[SevenNet-l3i5 (machine-learned potential)] Bi4Se3O4 (No. 38): E_form = -0.9 eV/atom
[r2SCAN+D3(BJ)-ATM] MgScS2 (No. 166): E_form = -1.9 eV/atom
[HSE] Zr2CuZn6 (P-3m1) (remark: doubtful: it includes the strain energy of another functional's geometry): E_form = -0.2 eV/atom
[PBEsol+D3] BaSr2Cu3As3 (No. 155) (remark: doubtful: it includes the strain energy of another functional's geometry): E_form = -0.7 eV/atom
[GGA-PBEsol] V2AlN (No. 194): E_form = -0.9 eV/atom
[SevenNet-l3i5 (machine-learned potential)] ReO3-type calcium hexafluorozirconate: E_form = -3.9 eV/atom
[HSE] InAl2B2As5 (No. 160) (remark: doubtful: it includes the strain energy of another functional's geometry): E_form = -0.1 eV/atom
[PET-MAD-S 1.6+D3(BJ) (machine-learned potential)] K2SBr3Cl3 (Fmm2): E_form = -1.2 eV/atom
[r2SCAN+SOC] ZrPt2Si2 (P4/nmm) (remark: doubtful: it includes the strain energy of another functional's geometry): E_form = -1.0 eV/atom
[DFT-LDA] Al2ScCd (No. 139) (remark: doubtful: it includes the strain energy of another functional's geometry): E_form = -0.4 eV/atom
[HSE] HgZn2SeTe2 (No. 8): E_form = -0.5 eV/atom
[GGA-PBEsol] TaNb3Mn2In2 (No. 139): E_form = 0.0 eV/atom
[DFT-LDA] Ni6CuAgAl4 (No. 139): E_form = -0.4 eV/atom
[HSE] Ti4TaAl5 (No. 10) (remark: doubtful: it includes the strain energy of another functional's geometry): E_form = -0.4 eV/atom
[MS1] CsTlTaCl6 (No. 156): E_form = -1.4 eV/atom
[HSE] tristrontium dibismuthide (No. 148): E_form = -1.1 eV/atom
[HSE] ScNiSi3 (No. 65) (remark: doubtful: it includes the strain energy of another functional's geometry): E_form = -0.7 eV/atom
[r²SCAN] ScRuSi (No. 189): E_form = -1.0 eV/atom
[PET-OMAD-S (machine-learned potential)] CaZn3In4N4 (No. 107) (remark: doubtful: it relaxed to a cell whose proportions differ from the given one's by over 8%): E_form = 0.1 eV/atom
[SevenNet-0 (machine-learned potential)] Ba6NO3F2 (No. 12): E_form = -2.3 eV/atom
[r²SCAN] CdMg3S3Se (No. 38): E_form = -1.4 eV/atom
[GGA-PBEsol] dititanium carbide (No. 189): E_form = -0.5 eV/atom
[MS-B86bl] Hf4ZrTiS2Se10 (No. 1) (remark: doubtful: it includes the strain energy of another functional's geometry): E_form = -1.3 eV/atom
[GGA-PBEsol] UFeSi (No. 62): E_form = -0.5 eV/atom
[r2SCAN+D4] CsTlF2 (No. 12) (remark: doubtful: it includes the strain energy of another functional's geometry): E_form = -2.4 eV/atom
[optB86b-vdW] Ti4N (Cmmm) (remark: doubtful: it includes the strain energy of another functional's geometry): E_form = -0.8 eV/atom
[DFT-LDA] LaCo2GeN (No. 63) (remark: doubtful: it includes the strain energy of another functional's geometry): E_form = -0.8 eV/atom
[GGA-PBEsol] Ga2Al5P5As2 (No. 8): E_form = -0.5 eV/atom
[r2SCAN+SOC] Pt4Ag5 (I4/mmm) (remark: doubtful: it includes the strain energy of another functional's geometry): E_form = 0.0 eV/atom
[vdW-DF-C09] Ba4Ca4Zn3Cd (Cm) (remark: doubtful: it includes the strain energy of another functional's geometry): E_form = 0.0 eV/atom
[r²SCAN] Cu12Al3Sn (No. 187): E_form = -0.1 eV/atom
[DFT-LDA] Sr3CaPd4P4 (No. 25) (remark: doubtful: it includes the strain energy of another functional's geometry): E_form = -1.1 eV/atom